DFT results

## solid Sc(C8H16B)(C5HMe4)2 (C8H16B has SMILES [BH2-]1C2CCCC1CCC2, C5HMe4 has SMILES Cc1c(C)c(C)[cH-]c1C), molecular solid with P-1 symmetry, 4-formula-unit primitive cell, idealized ordered version of a disordered crystal
r2SCAN-D4//rev-vdW-DF2 results
remark: the same calculation in rev-vdW-DF2 missed its lab check on differences between like compounds
vibrationless sublimation energy Δ_subE at 0 K: 126.9 kJ/mol
sublimation enthalpy at 298 K from the static energy with a −2RT correction: 121.9 kJ/mol
D4 dispersion contribution to the static sublimation energy: 91.0 kJ/mol

## solid HfBr4, molecular crystal, space group Pa-3, 8 formula units per primitive cell, hypothetical packing copied from the Ti analogue
r2SCAN+rVV10//rev-vdW-DF2 results
remark: the same calculation in rev-vdW-DF2 missed its lab check on differences between like compounds; the real compound may be bridged, and far less volatile
vibrationless sublimation energy Δ_subE at 0 K: 61.9 kJ/mol
heat of sublimation at 298 K: 56.9 kJ/mol